First-principles data

## As1 B1 Ba3 O3 in P63/mmc, hexagonal
r²SCAN results
shear modulus: 30 GPa
Young's modulus: 74 GPa

## parakeldyshite (Na2ZrSi2O7) in P-1, triclinic
r²SCAN results
theoretical band gap: 5.42 eV

## As1 Cu1 In2 Te2 in I-4m2, tetragonal
HSE06 results
net magnetic moment: 0.00 μB per atom

## Co5 Ga1 Mn6 (132) surface in Cmmm, orthorhombic
r²SCAN results
work function: 4.31 eV

## La3Al5O12 garnet (100) surface
r²SCAN results
surface energy: 1.39 J/m²

## Ag2 O7 W2 in P-1, triclinic, neutral vacancy on the O sublattice
r²SCAN results
change of the net moment by a vacancy: 0.00 μB

## N4 Sc1 Zr4 in C2/m, monoclinic, neutral vacancy on the N sublattice
r²SCAN results
change of the net moment by a vacancy: 0.00 μB

## La3GaSe6 in Cmc21, (110) surface
r²SCAN results
ionization potential: 4.95 eV

## Mg2ZnSe2S in Cmc21
r2SCAN+rVV10 results
density: 3.57 g/cm³
energy above competing phases: 44 meV/atom
cohesive energy: 3.58 eV/atom

## Ge1 O5 Sr1 Ti1 in P21/c, monoclinic
HSE06 results
theoretical band gap: 4.55 eV

## Ge11 Hf1 N16 in Pm, monoclinic
r2SCANh results
theoretical band gap with spin-orbit coupling: 3.45 eV
density: 5.66 g/cm³
energy above competing phases: 44 meV/atom

## ordered Sn0.5Ge0.5O2 in Cmmm, orthorhombic
r²SCAN results
formation energy: -1.79 eV per atom

## ordered Sc0.25Al0.75N in Amm2, orthorhombic, start: r²SCAN, carriers: electrons
G₀W₀@r2SCAN, with spin-orbit coupling where it matters, averaged at 300 K, over all directions results
mean electron mass by G0W0: 0.61 mₑ

## As2 Cs1 Te4 (010) surface in P1, triclinic
r²SCAN results
surface energy: 0.09 J/m²

## Hf2 N3 Y2 (201) surface in C2/m, monoclinic
r2SCAN+rVV10 results
work function: 3.31 eV

## N5 O1 Zr6 in C2/m, monoclinic
r²SCAN results
net magnetic moment: 0.00 μB per atom